Simulation summary

When Ti on Zr's site in monoclinic ZrO2 in P21/c (net spin 0 μB at charge 0 and 1 μB at charge -1) is calculated with hybrid DFT (HSE06) (remark: such barriers missed their lab check, and real ones can be far lower), the classical capture barrier from the configuration-coordinate curves (electron capture at charge 0) is 0.06 eV and the Marcus capture barrier (electron capture at charge 0) is 0.07 eV.

We ran HISS on Hf on Ga's site next to a vacancy of O in β-Ga2O3 in C2/m (on the Ga site with 6 O neighbours at a mean 2.00 Å and the O site with 4 Ga neighbours at a mean 2.01 Å, net spin 1 μB at charge +2 and 0 μB at charge +1, in a metastable form at charge +2 and +1) (remark: one charge is never the lowest (negative U); the pair isn't bound at some charges; from an extrapolated curve; such barriers missed their lab check, and real ones can be far lower) and found that its classical capture barrier from the configuration-coordinate curves (electron capture at charge +2) is 0.25 eV.

When As on Al's site in α-Al2O3 in R-3c (net spin 0 μB at charge 0 and 1 μB at charge -1) is calculated with hybrid DFT (HSE06) (remark: such barriers missed their lab check, and real ones can be far lower), the classical capture barrier from the configuration-coordinate curves (electron capture at charge 0) is 0.02 eV and the Marcus capture barrier (electron capture at charge 0) is 0.01 eV.

When Al_Zr in ordered Hf0.5Zr0.5O2 in Pc, no. 7 (total spin moment of 2 μB in the +1 charge state and 1 μB in the 0 charge state) is calculated with hybrid DFT (HSE06) (remark: the same atoms are lower as another defect; the host also self-traps holes; from an extrapolated curve; such barriers missed their lab check, and real ones can be far lower), the classical capture barrier from the configuration-coordinate curves (hole capture at charge 0) is 0.08 eV and the Marcus capture barrier (hole capture at charge 0) is 0.09 eV.